We ran PET-OMAD-S (machine-learned potential) on VWCAs (space group R3m, #160) and found that its minimum optical phonon frequency ω_min at the Γ point (imaginary modes negative) is 114.5 cm-1.

We ran PBEsol on SnSiO4 (space group P-6m2, #187) and found that its minimum optical phonon frequency ω_min at the Γ point (imaginary modes negative) is -122.0 cm-1, its average electronic part of the relative permittivity is 2.284, its n∞ (orientational average) is 1.511 and its linear birefringence (e-ray index minus o-ray index) is 0.025.

When NbTa2 (space group P-3m1, #164) is calculated with PBE, the minimum optical phonon frequency ω_min at the Γ point (imaginary modes negative) is 95.43 cm-1.

We ran PBE on Pt2Cu3 (space group P63/mmc, #194) and found that its minimum optical phonon frequency ω_min at the Γ point (imaginary modes negative) is 42.81 cm-1.

When ZrTiO4 (space group Cmmm, #65) is calculated with PET-OMAD-S (machine-learned potential), the minimum optical phonon frequency ω_min at the Γ point (imaginary modes negative) is -178.0 cm-1.

When AgIn (space group P4/mmm, #123) (+0.5% biaxial strain parallel to (100)) is calculated with PBEsol, the minimum optical phonon frequency ω_min at the Γ point (imaginary modes negative) is 75.65 cm-1.

We ran MACE-MPA-0+D3(BJ) (machine-learned potential) on CuAgCl2 (space group P4/mmm, #123) and found that its minimum optical phonon frequency ω_min at the Γ point (imaginary modes negative) is -42.41 cm-1.

We ran PBE on Pb3SnO (space group Pm-3m, #221) and found that its minimum optical phonon frequency ω_min at the Γ point (imaginary modes negative) is 11.19 cm-1.